orthorhombic Al4 Pd1 Ru1 Y2 (space group Amm2) was studied in r2SCAN, where its ε″ (interband, 3 eV) equals 13 and its ε″ (interband, 5 eV) equals 7.3.
orthorhombic Mo1 Sc1 Si1 (space group Pnma) was studied in r2SCAN, where its ε″ (interband, 0.5 eV) equals 33, its ε″ (interband, 0.75 eV) equals 25, its ε″ (interband, 1 eV) equals 28, its ε″ (interband, 1.25 eV) equals 27, its ε″ (interband, 1.5 eV) equals 24 and its ε″ (interband, 2 eV) equals 24.